DFT results

crystal, case, functional, remark, result
an O vacancy with added 2 H near the interface of amorphous HfO2 on amorphous SiO2, 0.3 Å into the amorphous HfO2 from interface 1, DFT (r2SCAN), one site in one model; a metastable level in HSE06; the glass itself may hold the carrier; the passivant doesn't stay bonded at the defect; a nearby site is lower; a lower state of another sort isn't counted; an unsure charge correction; the same calculation in HSE06 missed its lab check, (+4/+3) charge transition level above the a-HfO2 VBM 3.48 eV
interstitial hydrogen near the interface between amorphous HfO2 and the underlying amorphous Al2O3, "d = 1.9 Å from interface 2 into a-Al2O3, bonding: 1 O (q = +1), 2 Hf (q = -1)", hybrid DFT (HSE06), "one site in one model; a metastable level; the H stays a proton, with its electrons on the stack's own atoms; its depth differs with its charge; this method missed its lab check", (0/-1) charge transition level above the a-HfO2 VBM 2.46 eV; conduction band minimum of amorphous HfO2 minus the (0/-1) charge transition level 3.09 eV; (0/-1) charge transition level above the a-Al2O3 VBM 2.29 eV; conduction band minimum of amorphous Al2O3 minus the (0/-1) charge transition level 3.14 eV